DFT results

hexagonal Pd2Si in P-62m, Cd in solid solution, rich limits from the elemental reference phases or the onset of spontaneous vacancy formation, neglecting secondary compound phases by PBEsol on r²SCAN geometries (remark: not checked against measurements; this route is in doubt) => equilibrium activation energy of diffusion as an interstitial, from its most stable site (Pd-rich) 5.80 eV, equilibrium activation energy of diffusion as an interstitial, from its most stable site (Si-rich) 5.02 eV
cubic CTi in Fm-3m, In in solid solution, rich limits from the elemental reference phases or the onset of spontaneous vacancy formation, neglecting secondary compound phases by optB86b-vdW on r²SCAN geometries (remark: not checked against measurements) => equilibrium activation energy of diffusion as an interstitial, from its most stable site (Ti-rich) 8.31 eV, equilibrium activation energy of diffusion as an interstitial, from its most stable site (C-rich) 8.42 eV